{"formula": "CuMnVO4", "sg": "Cmcm, orthorhombic", "xc": "r²SCAN+U", "crystal density [g/cm³]": 4.79, "decomposition energy (negative if stable) [meV per atom]": 25}
{"formula": "CaCrO4", "sg": "I41/amd, tetragonal", "xc": "r2SCAN", "elastic shear modulus [GPa]": 31, "modulus of elasticity in tension [GPa]": 82}
{"formula": "BaCN2", "sg": "I4/mcm, tetragonal", "xc": "r2SCAN", "magnetic moment per atom [Bohr magnetons per atom]": 0.0}
{"formula": "Hf4Zr2Sn3N4", "sg": "P3m1, trigonal", "xc": "r2SCAN", "bulk modulus K [GPa]": 161}
{"formula": "Mg5Zn2AlSbTe7", "sg": "Pmm2, orthorhombic", "case": "carriers: holes", "xc": "HSE06 with spin-orbit coupling where it matters, at 300 K", "valence-band DOS effective mass md* from HSE06 [m_0]": 0.72}
{"formula": "Ac2Sn2O7", "sg": "Fd-3m, cubic", "xc": "r2SCAN", "crystal density [g/cm³]": 8.18, "decomposition energy (negative if stable) [meV per atom]": -105, "cohesive energy of the solid [eV atom⁻¹]": 5.80}
{"formula": "(001)-oriented Sr19In13 surface", "sg": "P4/m, tetragonal", "xc": "RPBE", "remark": "on the In side of (001), N next to Sr, H to In and Sr", "dissociative adsorption barrier of gas-phase NH3 (RPBE) [eV]": 0.37, "DFT-RPBE NH3 dissociation barrier relative to the adsorbed molecule [eV]": 0.89, "RPBE energy of the NH3 dissociation transition state relative to the gas-phase molecule and clean surface [eV]": 0.37, "final-state energy EFS for NH3 dissociation (adjacent fragments, RPBE) [eV]": -0.70}
{"formula": "MgHgSi2P4", "sg": "I-4", "xc": "r²SCAN+rVV10", "magnetic moment per atom [Bohr magnetons per atom]": 0.0}